Computed values

Crystal	Space group	Case	Functional	Remark	Result
O-site Cl in amorphous In-Ga mixed oxide ([In]:[Ga] = 2:1)	-	average over sites, Fermi energy at the conduction band bottom, with respect to ½Cl2 and ½O2	DD-PBE0	a learned potential made the glass; not checked against measurements; some sites trap no further electrons	formation energy of the defect in the +1 charge state 2.27 eV
low-density amorphous InGaZnO4 (5.53 g/cm³)	-	O atom (bonded to 2 In, 1 Ga and 1 Zn; 2.61 Å from the defect) at interstitial H (charge -1; as a hydroxyl; nearest metals In at 2.5 Å, In at 2.7 Å, Ga at 2.9 Å, In at 3.0 Å and Ga at 3.0 Å)	DFT (r2SCAN)	such values missed their lab check; a learned potential made the glass; it may ionize in a larger cell; metals trap two of the electrons, and in HSE06 such forms are almost never as stable as charge +1; the sign means little, as η is near 1	¹⁷O C_Q 1.90 MHz; quadrupole asymmetry parameter η 0.99
the gas-phase dissociative electron attachment e⁻ + AsHMe2 → AsMe2⁻ + H	-	-	ωB97M-V//ωB97X-D3(BJ)	not checked against measurements	thermodynamic threshold (T = 0 K) 2.39 eV
silicon-I	-	antimony–hydrogen complex (Sb(Si)–H(i)), charge 0, C3v symmetry, local vibrational mode: the 2nd highest of 2, a bend or wag of H across its bond to Si, 2-fold degenerate	PBEsol at r2SCAN's lattice	-	harmonic vibrational frequency (64-site supercell, single k-point) 777 1/cm
clean ruthenium (0001) surface	-	reaction Ru(tmm)(CO)3 → C7H5O3Ru* + H* (by C-H scission; Ru(tmm)(CO)3 = tricarbonyl(trimethylenemethane)ruthenium) at a full inhibitor layer of methanethiol (bound by MeSH → CH3S* + ½ H2; 6.3 per nm²), 1.57 nm² supercell	rev-vdW-DF2//r2SCAN+rVV10	not checked against measurements; the inhibitors move aside, over an unknown barrier	reaction energy with the products still adsorbed, referenced to the separated reactants 1.12 eV
bare RuAl(110)	-	C atom (bonded to 3 H and N; one of 6 alike) of intact adsorbed Ta(NMe2)5, coverage 1.00 per nm²	RPBE ΔSCF on r2SCAN+rVV10 geometries	not checked against measurements; at best metastable, as a reacted form is lower	ΔEB(C 1s) relative to C bound to 3 H and N in PDMAT vapor, vacuum-referenced by adding the adsorbate-free surface's work function -0.50 eV
decomposition of surface-bound BH2Cl to surface-bound BH2 and chlorine adatom on Rh(111)	-	-	rev-vdW-DF2	this method missed its lab check	activation energy from the adsorbed reactant 0.43 eV; TS energy vs. gas-phase reactant -1.85 eV
wurtzite Ga0.75Sc0.25N with In on 12.5% of the cation sites	-	stress-free, one quasi-random Ga30Sc12In6N48 cell	DFT (PBEsol)	not checked against measurements	cell parameter a 3.310 Å; lattice constant c 5.266 Å
asymmetric Σ33 CSL boundary in bcc Mo with interstitial O, planes (-2 -13 5)/(-3 -3 2), misorientation 33.6°	-	MLFF-screened site, rank 8 out of 90 counting from the most stable, areal solute concentration 0.72 atoms/nm²	r2SCAN + Landauer transport	this method missed its lab check on pure metals' clean boundaries	ΔγGB (specific resistance change from the clean GB) 0.049 fΩ m²; specific resistance (resistance × area) 0.887 fΩ m²; mean electron reflection probability for incidence from the (-2 -13 5) grain 52.2 %; mean electron reflection probability for incidence from the (-3 -3 2) grain 51.5 %; Landauer conductance per unit cross-sectional area 0.5846 ×10¹⁵ S/m²
one Mn atom on free-standing monolayer 1H-MoSe2 with one Se vacancy in the upper face	-	at the transition state for passing through	r2SCAN+rVV10	-	sheet distortion energy (E_dist) 3.28 eV
bare Co(0001)	-	reaction Mo(C6H6)2 → C12H11Mo* + H* (by C-H scission), 0.84 nm² cell	optB88-vdW//r2SCAN+rVV10	r2SCAN+rVV10 missed its lab check on barriers; a higher saddle may lie on the way; crowded by its periodic images; the adsorbed molecule has a nearly broken bond	activation barrier from the adsorbed state 1.02 eV
clean tungsten (110) surface	-	reaction Mo(PhEt)2 → C16H19Mo* + H* (by C-H scission; Mo(PhEt)2 = bis(ethylbenzene)molybdenum) at a full inhibitor layer of bis(dimethylamino)dimethylsilane (bound by SiMe2(NMe2)2 → SiC4H12N* + C2H6N*; 1.3 per nm²), less one molecule per cell,, 10 Pa gas pressure, 1.48 nm² cell	transition-state theory on optB88-vdW//r2SCAN+rVV10	not checked against measurements; crowded by its periodic images; with estimated vibrations	Arrhenius activation energy for reaction from the adsorbed state (250 °C) 0.81 eV; log10 of the rate constant from the adsorbed state in s⁻¹ at 250 °C 5.3
fcc Cu Σ13 (510)[001] symmetric tilt grain boundary containing H	-	most stable interstitial site, solute coverage of 1 atom per 0.98 nm²	DFT (r2SCAN)	this method missed its lab check	segregation energy with respect to the interstitial solute in bulk Cu (negative if bound) -0.29 eV
baddeleyite-type hafnium oxide	-	carbon interstitial defect, M_tot = 0 μ_B at q = +4, M_tot = 1 μ_B at q = +3, metastable state at q = +4	DFT (r2SCAN)	one charge is never the lowest (negative U); such values missed their lab check	Franck–Condon relaxation energy in charge state +4 after a vertical transition from charge state +3 2.03 eV; Huang–Rhys S of the final charge state +4 after a vertical transition at the geometry of charge state +3 49; effective phonon energy ħΩ in charge state +4, along the +4/+3 configuration coordinate 38 meV; Franck–Condon relaxation energy in charge state +3 after a vertical transition from charge state +4 1.91 eV; Huang–Rhys S of the final charge state +3 after a vertical transition at the geometry of charge state +4 39; effective phonon energy ħΩ in charge state +3, along the +4/+3 configuration coordinate 45 meV
α-quartz silica	P3221, #154	zirconium–hydrogen complex (Zr(Si)–H(i)), net charge -1 e	DFT (r2SCAN)	such values missed their lab check	initial-state shift in O 1s core-electron binding energy (ΔCEBE) from its perfect-crystal value, for a single atom 1.9 Å from the defect center -2.24 eV; initial-state shift in O 1s core-electron binding energy (ΔCEBE) from its perfect-crystal value, for a single atom 2.0 Å from the defect center -1.98 eV; initial-state shift in O 1s core-electron binding energy (ΔCEBE) from its perfect-crystal value, for a single atom 2.6 Å from the defect center -1.43 eV; initial-state O 1s core-level binding-energy shift relative to the perfect crystal (single atom 2.7 Å from the defect center, lower value of the 2 inequivalent sites at that distance) -1.64 eV; initial-state O 1s core-level shift (CLS, binding-energy scale) from pristine bulk for one atom in the shell 2.7 Å from the defect center, higher in value of the shell's 2 site classes -1.50 eV; initial-state shift in O 1s core-electron binding energy (ΔCEBE) from its perfect-crystal value, for a single atom 2.8 Å from the defect center -0.67 eV
*NbH2 → *NbH + *H on NbSi2(10-12) (Si-terminated)	-	-	RPBE//rev-vdW-DF2	the surface itself rearranges	activation energy from the adsorbed reactant 0.43 eV